DFT results

- Li2ZnSi3 in Cm: PW91 average DOS within approximately ±0.4 eV of the Fermi level 0.166 states/eV per atom
- CuAu-ordered GaP0.5As0.5, point defect Te_{As}, 1/8 substitution: DFT (r2SCAN) computed widest DOS gap near the Fermi level EF 1.322 eV, computed energy gap between occupied and unoccupied states 0.000 eV [expt.: undoped GaP0.5As0.5 (alloy, F-43m): band gap = 2.05 eV]
- 2H-BaMnO3 in P63/mmc: DFT (PBEsol) crystallographic density Dx 5.939 g/cc, average nearest-neighbor distance ⟨dNN⟩ 2.086 Å, lattice constant a 5.655 Å, cell length c 4.850 Å, average distance d_avg from Mn to the 6 nearest atoms 1.899 Å [expt.: a = 5.7, c = 4.8 Å (BaNiO3 type, low-temperature form); BaMnO3 (β, hexagonal, P63/mmc): density = 6.11 g/cm³ (X-ray density)]
- ordered PbSe0.2Te0.8 in I4/mmm: DFT (PBEsol) formation energy -0.39 eV per atom
- ordered PtS0.25Se1.75 in Pm, sheet, 1L nanosheet: vdW-DF-cx (remark: doubtful) conduction band minimum below the vacuum level 4.40 eV
- ordered In0.2Ga0.6Al0.2P in R3m, neutral point defect V_{Ga} (site 1 of 3), 40 atoms per supercell: DFT (PBEsol) (remark: doubtful) total spin moment ms of the cell 0.950 μ_B
- aluminum arsenide (AlAs), (10-10) film, thickness of about 14 Å, with substitution of the outermost As by P: DFT-LDA ionization energy 5.56 eV
- AlB2-type hafnium diboride, vanadium incorporated on the hafnium sublattice, 1/8 substitution: LAK (remark: doubtful: it includes the strain energy of another functional's geometry) substitution energy 1.47 eV